Calculated properties

monoclinic InGaZnO$_{4}$ [#10], W$_{Ga}$, Ga and Zn ordered in rows, charge +2, spin 1/2, about Cs symmetry, nucleus: Ga with 5 O at 1.85 to 2.14 Å, 3.4 Å from the atom with the most spin, mean of 2 alike / DD-PBE0 on HSE06 geometries (remark: sensitive to the k-mesh) / ⁶⁹Ga nuclear quadrupole coupling eQV_zz/h: 27.1 MHz / net spin within the atom's Voronoi cell: 0.002 electrons